{"compound": "an N vacancy near the interface of Al2O3 on Al0.25Ga0.75N(0001)", "system": "6.1 Å into the Al0.25Ga0.75N from interface 2, the N face, (000-1), of Al0.25Ga0.75N against Al2O3, at a site bonded to 1 Al + 3 Ga", "method": "HSE06", "remark": "one site in one model", "shortest Ga-Ga distance across the vacancy in charge state -1 [angstrom]": 2.69}